Crystal, Symmetry, Method, Average volume per atom [Å³ per atom]
monoclinic tungsten(V) oxide, No. 10, r2SCAN+U, 13